First-principles data

N diffusion into the Al-terminated RuAl(100) surface, 5.6 at./nm² of adsorbed N (4 per simulation cell), surface-to-subsurface migration of the weakest-bound atom between its most stable sites, final depth up to 2.15 Å, others as surface spectators
functional: rev-vdW-DF2 + harmonic transition-state theory
remark: not checked against measurements; the saddle leads to a state with another adatom moved
log10 k (k in s⁻¹) at 200 °C: -4.5
log10 k (k in s⁻¹) at 300 °C: -1.5
log10 k (k in s⁻¹) at 400 °C: 0.7

inward diffusion of O at the Si-terminated IrSi(011) surface, axes b < a < c, the most weakly bound atom of an adsorbed layer of 5.1 O atoms/nm² (4 per cell), with the others left on the surface, from its most stable site on the surface to that up to 2.15 Å deep
functional: rev-vdW-DF2 + harmonic transition-state theory
remark: not checked against measurements; the layer reconstructs the surface, and other reconstructions may be lower; metastable, as a structure with a displaced host atom lies lower; a whole plane shifted sideways, so it may depend on the slab's size; rough, as the saddle is mainly a motion of other atoms; the saddle leads to a state with another adatom moved
log10 k (k in s⁻¹) at 200 °C: -0.7
log10 k (k in s⁻¹) at 300 °C: 1.7
log10 k (k in s⁻¹) at 400 °C: 3.3

amorphous Ga2O3, reaction Ga-O + H2 → Ga-H + H-O of one molecule with one Ga-O bond, at one 1.92 Å bond picked as typical, with the attacked Ga bonded to 5 O, and the leaving O to 3 Ga at angles of 113° and 115° to the bond
functional: transition-state theory on r2SCAN+rVV10
remark: not checked against measurements; a learned potential made the glass; may be several orders of magnitude too high; the search is unsure in glasses with a metal; reducing the cations instead may be far more favourable; a higher saddle may lie on the way; no tunnelling or back reaction
log10 of the rate constant in s⁻¹ from the pre-reaction complex at 25 °C: -12.5
log10(r/s⁻¹) for the per-bond rate r at 25 °C and an equilibrium gas pressure of 1 bar: -31.1

inward diffusion of N at the Ru(10-11) surface, the most weakly bound atom of an adsorbed layer of 10.6 N atoms/nm² (7 per cell), with the others left on the surface, from its most stable site on the surface to that up to 2.15 Å deep
functional: r2SCAN+rVV10 + harmonic transition-state theory on rescaled rev-vdW-DF2 geometries and vibrations
remark: not checked against measurements; metastable, as a structure with two adatoms bonded lies lower; the highest saddle may be that of a move along the surface
log10 k (k in s⁻¹) at 200 °C: -3.4
log10 k (k in s⁻¹) at 300 °C: -0.6
log10 k (k in s⁻¹) at 400 °C: 1.4

Cl out-diffusion at the Ti(0001) surface, from the preferred subsurface site in the top 2.15 Å to the preferred adsorption site, at 1.9 Cl atoms per nm²
functional: BEEF-vdW + harmonic transition-state theory on rescaled rev-vdW-DF2 geometries and vibrations
remark: not checked against measurements; magnetic, but relaxed without spin
log10 k (k in s⁻¹) at 200 °C: 11.9
log10 k (k in s⁻¹) at 300 °C: 12.1
log10 k (k in s⁻¹) at 400 °C: 12.2

BPSG (Si28B6P4O75 model, Si:B:P = 14:3:2), reaction Si-O + CH3OH → Si-OCH3 + H-O of one molecule with one Si-O bond, a single typical 1.61 Å bond between the attacked Si (bound to 4 O) and the leaving O (bound to 2 Si, bond angle 137°)
functional: transition-state theory on r2SCAN+rVV10
remark: not checked against measurements; the glass is a bond-switching model; may be several orders of magnitude too high; the highest of 2 saddles; no tunnelling or back reaction
log10 of the rate constant in s⁻¹ from the pre-reaction complex at 25 °C: -12.7
log10(r/s⁻¹) for the per-bond rate r at 25 °C and an equilibrium gas pressure of 1 bar: -25.4

organosilicate glass (SiCOH) with 25% of its bridges as Si-CH2-Si (Si32C16O48H32 model), reaction Si-C + CH3OH → Si-OCH3 + H-C of one molecule with one Si-C bond, for one 1.86 Å Si–C bond selected for low transition-state energy, attacked Si coordinated by 3 O and 1 C, leaving C by 2 H and 2 Si, at 108°, 111° and 114° to the breaking bond
functional: transition-state theory on r2SCAN+rVV10
remark: not checked against measurements; the glass is a bond-switching model; may be several orders of magnitude too high; no tunnelling or back reaction
log10 of the rate constant in s⁻¹ from the pre-reaction complex at 25 °C: -17.6
log10(r/s⁻¹) for the per-bond rate r at 25 °C and an equilibrium gas pressure of 1 bar: -19.0

a-SiO_x with x = 1.75 (simulation cell: Si40O70), reaction Si-Si + NH3 → Si-NH2 + H-Si of one molecule with one Si-Si bond, scission of a representative 2.32 Å Si–Si bond, attacked end attached to 3 O and 1 Si, leaving end to 2 O and 2 Si at 106°, 106° and 117° relative to the scissile bond
functional: transition-state theory on r2SCAN+rVV10
remark: not checked against measurements; the glass is a bond-switching model; other bonds change too; may be several orders of magnitude too high; includes the molecule's move from another atom, where it may react more easily; the search may have missed a lower form; no tunnelling or back reaction
log10 of the rate constant in s⁻¹ from the pre-reaction complex at 25 °C: -36.0